DFT (PBE) gives the (10-10) surface plane of MoN2Ti [P-3m1] (d_slab = 4.9 Å) a WF of 4.0 eV. PBE+D3(BJ) gives PtS2SeSnTe [Pm] a density ρ of 7.276 g/cc, an average nearest-neighbor distance of 2.595 angstrom, an average distance from Se to its 3 nearest neighbors of 2.601 angstrom and an average distance from Te to its 3 nearest neighbors of 2.752 angstrom. HSE06@PBE gives the (001) surface of thenardite (Na2SO4) [Fddd] (15.6 Å film) a calculated VBM–CBM gap of 6.5 eV. DFT-LDA predicts that a neutral interstitial O atom (O_i) in F3FeK [I4/mcm] (relative to the pure elements, supercell of 30 atoms) (remark: doubtful: it includes the strain energy of another functional's geometry) has an energy of formation of -2.2 eV. PBE+D3(BJ) predicts that an isolated sheet of NbS2 [P-3m1] (thickness of 3 layers) has a cleaving energy of 0.6 J/m^2. HSE06 hybrid DFT gives Si substituting for P (next to 1 Al and 3 Ga) in GaAl2P3 [P3m1] (16.7% Si) (remark: doubtful) a net magnetic moment of the simulation cell (spin only) of 0.000 μB and a maximum atom-resolved spin moment of 0.000 μB. r2SCAN meta-GGA predicts that the (0 0 1) surface plane of diamond-cubic Ge [Fd-3m] (H-passivated thin film, t = 13.0 Å) (remark: doubtful: it includes the strain energy of another functional's geometry) has a surface energy referenced to the bulk and molecular H2 of 0.625 J/m^2. PBE+U gives the (1 0 0) surface plane of CuNaO2 [C2/m] (d_slab = 8.6 Å) (remark: doubtful: it includes the strain energy of another functional's geometry) a specific surface energy of 0.3 J/m^2.